First-principles data

Within r²SCAN+rVV10, Cs$_3$SeS$_4$ in No. 1 is found to have a modulus of elasticity in shear of 7 GPa and an E of 18 GPa.
Within r2SCAN, tetragonal Al8Cu4Dy in I4/mmm is found to have a modulus of elasticity in shear of 74 GPa and an E of 182 GPa.